Computed values

Q: What does G0W0@r2SCAN (with r2SCAN's spin-orbit coupling added) give for Zn2Ge2AsP3 (C2)?
A: The computed least direct gap by G0W0 with spin-orbit coupling is 1.95 eV and the computed excess of the least direct gap over the band gap by G0W0 with spin-orbit coupling is 0.09 eV.

Q: What does r2SCAN meta-GGA give for W5Mo (Cmmm)?
A: The formation energy is 0.0 eV per atom.

Task: estimate the r2SCAN+rVV10 result for Ca3C3Cl2 (Cmcm).
Answer: formation energy -1.3 eV per atom

Q: What does r2SCAN meta-GGA give for ScCuSi (Pnma)?
A: The shear modulus is 68 GPa and the Young's modulus is 172 GPa.

Task: estimate the r2SCAN+U result for the (211) surface of CaCo2O4 (I41/a) (remark: with the H2O split).
Answer: adsorption energy of H2O on a metal or metalloid ion -2.06 eV and adsorption energy of CO on a metal or metalloid ion less that of H2O 1.05 eV

Q: What does r2SCAN+U give for monoclinic LiMnO2 (C2/m)?
A: The shear modulus is 69 GPa and the Young's modulus is 172 GPa.

Task: estimate the r2SCAN meta-GGA result for Pd3In7 (Im-3m).
Answer: shear modulus 43 GPa and Young's modulus 111 GPa

Task: estimate the r2SCAN+rVV10 result for CdAl4Sb4S (I-4).
Answer: volume 28 Å³ per atom

Q: What does the study of doping limits (r2SCAN, against HSE06's band edges) give for chalcopyrite CuInS2 (I-42d)?
A: The n-type doping limit below the conduction-band bottom is -0.259 eV and the p-type doping limit above the valence-band top is -0.15 eV.

Q: What does r2SCAN meta-GGA give for a neutral In vacancy in Sc4In3Al (P4/mmm) (In-rich)?
A: The formation energy is 2.2 eV.

Task: estimate the HSE06 hybrid DFT result for Sr7Mn4GaSb4O24 (P1).
Answer: density 5.80 g/cm³ and energy above competing phases 66 meV/atom

Task: estimate the HSE06 hybrid DFT result for CaAs2P (P-1).
Answer: computed band gap 0.0 eV

Task: estimate the r2SCAN meta-GGA result for a (110) slab of Na3W2N5 (I4_1) (remark: perhaps lowered by a distortion).
Answer: surface energy 1.1 J/m²

Task: estimate the DFT-LDA result for Sc4ZrN5 (Immm).
Answer: net magnetic moment 0.0 μB per atom

Q: What does r2SCAN meta-GGA give for Mn2Ir (I4/mmm)?
A: The formation energy is -0.4 eV per atom.

Q: What does r2SCAN meta-GGA give for Hf4C3N (R-3m)?
A: The surface energy of the lowest termination of the easiest face is 1.82 J/m² and the work function of the lowest termination of the easiest face is 3.25 eV.

Task: estimate the HSE06 hybrid DFT result for corundum-type Mg4Ta2O9.
Answer: computed band gap 6.0 eV

Task: estimate the r2SCAN+rVV10 result for Sc2SiP (Cmcm).
Answer: bulk modulus 102 GPa

Q: What does r2SCAN meta-GGA give for TiV6W5 (Immm)?
A: The formation energy is -0.1 eV per atom.

Task: estimate the r2SCAN meta-GGA result for VNi15Al4 (P4/mmm).
Answer: bulk modulus 210 GPa

Task: estimate the r2SCAN+rVV10 result for Ta2Cr3Si (P63/mmc).
Answer: volume 13 Å³ per atom

Task: estimate the r2SCAN+rVV10 result for Eu7Er8TaTe16 (R-3m).
Answer: bulk modulus 57 GPa

Task: estimate the HSE06 hybrid DFT result for Lu17MnAl6O36 (P1).
Answer: computed band gap 3.0 eV

Q: What does HSE06+D3 give for Pb15MgO16 (Cm)?
A: The volume is 18 Å³ per atom.

Q: What does r2SCAN+rVV10 give for wurtzite-stannite copper zinc germanium sulfide?
A: The formation energy is -0.6 eV per atom.

Task: estimate the a hydrogen-like model (on r2SCAN+rVV10's band mass) result for interstitial Ag in In4SbAs3 (P-43m) (remark: a hydrogen-like estimate).
Answer: defect's donor level, below the conduction-band bottom 0.00 eV and defect's deepest level, from the nearer band edge 0.00 eV

Q: What does r2SCAN meta-GGA give for Sr6CaSn(BO3)6 (R-3)?
A: The formation energy is -3.0 eV per atom.

Task: estimate the r2SCAN+rVV10 result for Zr2Pd (Fd-3m).
Answer: formation energy -0.4 eV per atom

Task: estimate the r2SCAN meta-GGA result for a (011) slab of Y3Cu11 (Immm) (remark: on (011), C next to Y, H to Cu and Y).
Answer: barrier to splitting adsorbed CH4 in r2SCAN 1.19 eV, barrier to splitting gaseous CH4 in r2SCAN 1.027 eV and transition-state energy for splitting CH4 in r2SCAN 1.03 eV

Q: What does r2SCAN+rVV10 give for TiSe5 (Cmcm)?
A: The density is 5.02 g/cm³, the energy above competing phases is 5 meV/atom, the cohesive energy is 3.71 eV/atom and the states at Fermi level is 0.01 per eV per atom.

Task: estimate the r2SCAN meta-GGA result for MoRu6In5 (Cmmm).
Answer: density 10.97 g/cm³, energy above competing phases 134 meV/atom, cohesive energy 4.64 eV/atom and states at Fermi level 0.48 per eV per atom

Task: estimate the HSE06 hybrid DFT result for Sr2Ga2GeO7 (P-42_1m).
Answer: computed least direct gap 4.83 eV